At the r2SCAN level, Al₂GaSr₈ (space group C2/m, no. 12) shows a single-crystal elastic constant C44 of 18.7 GPa, a single-crystal elastic constant C55 of 9.5 GPa, a single-crystal elastic constant C66 of 18.4 GPa, a single-crystal elastic constant C15 of -4.6 GPa, a single-crystal elastic constant C25 of 0.6 GPa and a single-crystal elastic constant C35 of -0.5 GPa.